1. two-layer pseudowollastonite (calcium metasilicate) (space group C2/c): r2SCAN meta-GGA formation enthalpy -3.26 eV/atom [experiment: formation enthalpy -377.4 kcal/mol (α (pseudowollastonite), 298 K)]
2. NiSi(BO3)2 (space group R-3): r2SCAN+U (remark: the magnetic order is undecided) net magnetic moment μ 0.20 μB per atom
3. ordered Na4In0.5Ga8.5N21 (space group Pm): HSE06 hybrid DFT theoretical Eg 2.81 eV
4. LiBa2Mg2Ga5N8 (space group Pm): r2SCAN meta-GGA formation enthalpy -0.70 eV/atom
5. Pt2Ag (space group P-3m1): optB86b-vdW net magnetic moment μ 0.00 μB per atom
6. Li2MgSe2 (space group R3m), bands: hse06, direction: fastest, kelvin: 300, field: 100, length: 50: ensemble Monte Carlo (on r2SCAN's valleys corrected by HSE06) electron drift velocity vd at E = 100 kV/cm 0.90 10⁷ cm/s, average energy per electron in an electric field of 100 kV/cm 0.065 eV, average electron transit velocity for the first 50 nm traveled in a 100 kV/cm field 0.85 10⁷ cm/s, Monte Carlo electron mobility along the field 120 cm² V⁻¹ s⁻¹
7. Ba4TiTa3O12 (space group P4/mmm), (103) face: r2SCAN meta-GGA surface formation energy 1.33 J m⁻²
8. KBa3Ce3PaAs8 (space group R-3m), temperature: 600, bands: hse06, carriers: holes, doping: 19: perturbation theory (r2SCAN) ε∞ (AMSET input) 13.1
9. Zn3BeSi2O8 (space group R3), (21-31) face: r2SCAN meta-GGA surface formation energy 1.11 J m⁻²
10. Sb3AsO6 (space group Pc): r2SCAN+rVV10 theoretical direct band gap 3.18 eV
11. Sr2MgSnO6 (space group Fm-3m): r2SCAN meta-GGA current spin polarization P (majority minus minority) -100 %, lowest Drude plasma frequency in any crystal direction 2.28 eV, maximum plasma frequency over all directions 2.28 eV, product of bulk resistivity and electron mean free path 27.0 10⁻¹⁶ Ω m², resistivity × electron MFP, best axis 27.0 10⁻¹⁶ Ω m², resistivity × electron MFP, worst axis 27.0 10⁻¹⁶ Ω m²
12. Cu3VO6 (space group Cmc2_1): r2SCAN+U incompressibility 59 GPa
13. SnGeO3 (space group R-3), carriers: holes: a model fitted to full electron-phonon transport (PBEsol, on bands fitted to HSE06's) p-type PF_max (averaged over directions, model fitted to full electron-phonon matrix elements) 4.9 μW/(cm K²)
14. La2Ti2O7 (space group P21): r2SCAN+U, Reuss's bound at 300 K Reuss bound on the bulk modulus at T = 300 K calculated with r²SCAN+U 134.3 GPa
15. MoNOF7 (space group Cm): r2SCAN+rVV10 atomic volume 14.5 Å^3/atom
16. LiBa2AlS4 (space group P2_1/m): r2SCAN meta-GGA formation enthalpy -1.99 eV/atom